crystal & system & functional & remark & result \\
\hline
α-cristobalite SiO2(101) with a single-silanol density of 4.9 nm⁻² & band of the umbrella of CH3 bonded to N (mixed with the antisymmetric deformation of CH3 bonded to N; 6 modes per cell) at the reacting site after the step Zr-O-H* + Hf(NMe2)4 → Zr-O-Hf(NMe2)3* + HNMe2 (earlier: ZrCl4 binds at O-H and loses Cl as HCl, then H2O replaces the grafted group's Cl with OH, releasing HCl (three times)), simulation cell of 1.6 nm² & rev-vdW-DF2 & not checked against measurements; the product may have lower forms & infrared intensity (per cell, field normal to the surface) 5.3 km/mol \\
Ir(111) (clean) & band of the umbrella of CH3 bonded to Si (3 modes per cell) at the reacting site before the step SiMe3* → SiMe2* + Me* (earlier: SiMe3(NMe2) dissociates at its bond to NMe2), simulation cell of 1.0 nm² & r²SCAN+rVV10 & not checked against measurements & infrared intensity (per cell, field normal to the surface) 3.1 km/mol \\
β-Si3N4(0001) with NH2 and NH coverages of 6.0 and 6.0 nm⁻² & band of the bend of CH bonded to two C (the 6th highest in wavenumber of 9 such; one mode per cell) at the reacting site after the step N-H* + SiPh(OMe)3 → N-SiPh(OMe)2* + MeOH, simulation cell of 1.5 nm² & PBEsol & not checked against measurements; the product may have lower forms & infrared intensity (per cell, field normal to the surface) 0.6 km/mol \\
Si(111) with a full monolayer of OH groups in on-top sites & band of the Si-O stretch of OH bonded to Si (4 modes per cell) at the reacting site after the step O-H* + MoO2Cl2 → O-MoO2Cl* + HCl, simulation cell of 1.2 nm² & PBEsol & not checked against measurements; an idealized termination; the product may have lower forms; rough, from few k-points & infrared intensity (per cell, summed over both in-plane directions) 55 km/mol \\
amorphous InGaZnO4 with 6.9 OH/nm² & band of the O-H stretch of OH bonded to Ga (one mode per cell) at the reacting site after the step O-H* + SiMe3(NMe2) → O-SiMe3* + HNMe2, simulation cell of 1.2 nm² & PBEsol & not checked against measurements; one small patch, and a learned potential made the glass; the product may have lower forms; rough, from few k-points & infrared intensity (per cell, summed over both in-plane directions) 47 km/mol \\
Rh(111) (clean) & band of the rock of CH3 bonded to N (the 3rd highest in wavenumber of 3 such; one mode per cell) at the reacting site after the step SiMe3(NMe2) → SiMe3* + NMe2*, simulation cell of 1.0 nm² & rev-vdW-DF2 & not checked against measurements; the product may have lower forms & infrared intensity (per cell, field normal to the surface) 0.0 km/mol \\
(2×2)-O/Ru(0001), 0.25 ML in hcp hollow sites & band of the C-H stretch of CH2 bonded to C and two Ru (the lower in wavenumber of 2 such; one mode per cell) at the reacting site after the step ZnEt2 → ZnEt* + Et*, simulation cell of 1.0 nm² & PBEsol & not checked against measurements; the product may have lower forms & infrared intensity (per cell, field normal to the surface) 1.8 km/mol \\
hydroxylated m-HfO2(-111) with 2.3 terminal and 2.3 bridging OH groups per nm² & band of the bend of OH bonded to two Hf (the highest in wavenumber of 4 such; one mode per cell) at the reacting site after the step O-HfCl3* + H2O → O-HfCl2(OH)* + HCl (earlier: HfCl4 binds at O-H and loses Cl as HCl), simulation cell of 1.3 nm² & PBEsol & not checked against measurements; the product may have lower forms; rough, from few k-points & infrared intensity (per cell, summed over both in-plane directions) 130 km/mol \\
Mo(110) (clean) & band of the C-O stretch of CO bonded to W (2 modes per cell) at the reacting site after the step W(CO)6 → W(CO)5* + CO*, simulation cell of 1.1 nm² & r²SCAN+rVV10 & not checked against measurements; the product may have lower forms & infrared intensity (per cell, field normal to the surface) 690 km/mol \\
Ge(100)-(2×1), with one SH and one H on each dimer, and every SH on the same side of the row & band of the Ge-S stretch of SH bonded to Ge (2 modes per cell) at the reacting site before the step S-H* + HfCl4 → S-HfCl3* + HCl, 1.3 nm² cell & PBEsol & not checked against measurements & infrared intensity (per cell, field normal to the surface) 8.2 km/mol \\
hydroxylated (0001) surface of α-Al2O3 at a bridging OH coverage of 15.3 nm⁻² & band of the rock of CH3 bonded to N (mixed with the bend of OH bonded to two Al; antisymmetric N-C stretch of CH3 bonded to N; the 2nd highest in wavenumber of 3 such; 2 modes per cell) at the reacting site after the step O-H* + SiMe2(NMe2)2 → O-SiMe2(NMe2)* + HNMe2, simulation cell of 1.4 nm² & r²SCAN+rVV10 & not checked against measurements; the product may have lower forms & infrared intensity (per cell, field normal to the surface) 2.6 km/mol \\
(0001) surface of AlN with three quarters of the outermost aluminum atoms bonded to OH and the remainder to H2O & band of the O-H stretch of OH bonded to Al (one mode per cell), simulation cell of 1.0 nm² & PBEsol & not checked against measurements; the slab has an unscreened polarization field & infrared intensity (per cell, field normal to the surface) 7.9 km/mol \\